| Formula | Space group | Case | Method | Mean P 2p3/2 binding energy with a core hole [eV] | Range of the P 2p3/2 binding energies over the sites [eV] |
|---|---|---|---|---|---|
| Ba1 Cu8 P4 | #87 | element: P | r²SCAN, with a core hole | 128.42 | 0.00 |